First-principles data

1. interstitial hydrogen in amorphous indium gallium zinc oxide (In:Ga:Zn = 2:2:1), +1 charge, hydroxyl H on an O linked to Ga at 1.86, 1.92 Å, next O at 1.67 Å from H: r2SCAN (remark: a learned potential made the glass; this method's wavenumbers just missed their lab check) harmonic vibrational frequency of the O-H stretch 3070 cm^-1, length of the O–H bond 0.996 Å, H Bader charge 0.62 e